DFT results

According to SOGGA11, TaRh2B4 [Immm] (+0.75% uniaxial strain along [001]) has a density of states within about 0.2 eV of the Fermi level of 0.230 states/eV per atom, an energy relative to the unstrained cell of 0.610 meV/atom and a uniaxial stress, positive in tension of 2.760 GPa. At the GGA-PBEsol level, ZnCdS2 [P3m1] shows a lowest optical phonon at the zone centre (negative if imaginary) of 56.55 cm⁻¹, a mean lattice thermal conductivity at 300 K of 10.57 W/(m K), a lattice thermal conductivity across the c axis at 300 K of 10.81 W/(m K), a lattice thermal conductivity along the c axis at 300 K of 10.08 W/(m K) and a mean lattice thermal conductivity at 300 K with a single isotope of each element of 11.15 W/(m K).